Computed values

With DFT-LDA, we obtain for Ni3CoSe4 in P-43m (-1% (110) biaxial strain) a density of states within about 0.2 eV of the Fermi level of 0.848 states/eV per atom, a spin polarisation near the Fermi level of 18.29 %, a largest spin moment on one atom of 0.756 μB, a magnetocrystalline anisotropy (positive for an easy axis) of 0.001 meV/atom, a magnetocrystalline anisotropy per volume (positive for an easy axis) of 0.005 MJ/m³ and an orbital moment of the most magnetic element of 0.030 μB.